amorphous InGaZnO4, O atom (neighbours Ga at 1.96 Å (which has 4 O), Ga at 2.00 Å (4 O), Ga at 2.02 Å (5 O), In at 2.17 Å (5 O); 2.41 Å from the defect) at an O vacancy (charge +2; the missing O was bonded to 1 In, 2 Ga and 1 Zn; nearest metals In at 2.3 Å, Zn at 2.3 Å, Ga at 2.4 Å, Ga at 2.7 Å and Ga at 2.9 Å) by LAK ΔSCF on r2SCAN geometries (remark: not checked against measurements; a learned potential made the glass; includes a lasting rearrangement of the glass; without the cell's charged background, about 0.2 eV higher per unit of positive charge) -> ΔBE(O 1s) relative to the O mean in the defect-free film 1.05 eV